Calculated properties

crystal & symmetry & method & remark & highest Γ-point phonon frequency [cm^-1] \\
\hline
AlNiTi$_2$ & I4/mmm & PBEsol & without LO-TO splitting & 323 \\